formula & case & method & remark & quadrupole coupling C_Q of ¹⁷O [MHz] \\
\hline
InGaZnO$_4$ (amorphous, quench rate = 3 K/ps) & O atom (bonded to 1 In, 2 Ga and 1 Zn at 1.87 to 2.28 Å), defect-free, quenched sample 8 & r2SCAN with semicore states & such values missed their lab check; a learned potential made the glass & 4.57 \\